HSE run on IrCu5Al [R3m] (remark: doubtful) finished: D(E) averaged from about 0.2 eV below to about 0.2 eV above EF = 0.313 states/eV per atom